When dissolved Zn in TaN [P-62m] (rich limits set by the pure elements or spontaneous vacancies, ignoring other compounds) is calculated with optB86b-vdW on r2SCAN geometries (remark: the same calculation in r2SCAN missed its lab check; may not be converged with the cell's size; this route is in doubt), the equilibrium activation energy Q for diffusion via Ta vacancies in the Ta-rich limit, measured from its lowest-energy site is 6.92 eV and the Q (V_Ta mechanism, equilibrium, N-rich, from the most stable site) is 4.24 eV.